First-principles data

With GFN1-xTB (tight binding), we obtain for AlAs2Ga2P [P3m1, no. 156] (uniaxial strain ∥ [0001]: -1.2%) a V/N of 22.6 A^3/atom.
With PBE+D3(BJ), we obtain for Mo2Se3Te [P3m1, no. 156] (biaxial ε_∥ = +2.4%, (0001) plane) an electron band mass of 0.68 m₀.